We ran PBEsol on rhombohedral Cd1 S7 Zn6 (space group No. 160) and found that its volume is 19.9 Å³/atom. We ran PBEsol on rhombohedral Al4 Ge2 La1 Ni1 (space group No. 166) (-1% biaxial strain in the (0001) plane) and found that its volume is 18.9 Å³/atom. When tetragonal Ag1 Cs1 Te2 Zn1 (space group No. 119) is calculated with mBEEF, the energy of formation is -0.66 eV/atom. When monoclinic N6 Zn1 (space group No. 5) (+3% uniaxial strain along [100]) is calculated with vdW-DF-cx, the calculated smallest direct gap is 3.542 eV.